Simulation summary

r2SCAN gives an O atom (bonded to 3 Ga; 2.68 Å from the defect) at an O vacancy holding one H (charge -1; as H on metal; the missing O was bonded to 1 In, 1 Ga and 2 Zn; nearest metals Ga at 1.9 Å, Zn at 2.0 Å, In at 2.2 Å, Zn at 2.7 Å and Ga at 3.5 Å) in low-density amorphous InGaZnO₄ (5.53 g/cm³) (remark: such values missed their lab check; a learned potential made the glass; it may ionize in a larger cell; metals trap two of the electrons, and in HSE06 such forms are almost never as stable as charge +1) a quadrupole coupling C_Q of ¹⁷O of 5.15 MHz and a field-gradient asymmetry η of 0.29.